Calculated properties

According to r2SCAN meta-GGA, Ga impurity at the Σ9 (221)[1-10] symmetric tilt grain boundary in face-centered cubic Ag (substituting on the most compressed Ag site, one solute atom per 0.76 nm²) (remark: this method missed its lab check) has an E_seg relative to a substitutional site in bulk Ag (negative if bound) of 0.04 eV.